Simulation summary

Q: What does PBE give for SiGe [Imm2]?
A: The B$_0$ is 75 GPa.

Task: estimate the EAM (force field) result for MoFePt2 [Pmmm].
Answer: B$_0$ 218 GPa

Q: What does PBE give for Pb4SnSe5 [I4/mmm]?
A: The B$_0$ is 47 GPa.

Q: What does vdW-DF-C09 give for half-Heusler LiZnAs?
A: The B$_0$ is 65 GPa.

Q: What does PET-OMat-S (machine-learned potential) give for MgHgZn$_2$S$_4$ [P3m1]?
A: The B$_0$ is 59 GPa.

Task: estimate the PBE result for Y$_2$Sc$_3$GaN$_6$ [C2/m].
Answer: B$_0$ 177 GPa

Q: What does PET-OMat-S (machine-learned potential) give for VFe$_7$B$_4$ [Cmm2]?
A: The B$_0$ is 199 GPa.

Q: What does PBE give for Pt?
A: The B$_0$ is 250 GPa.
Experiment gives Pt (Fm-3m) a bulk modulus of 278 GPa (compressibility).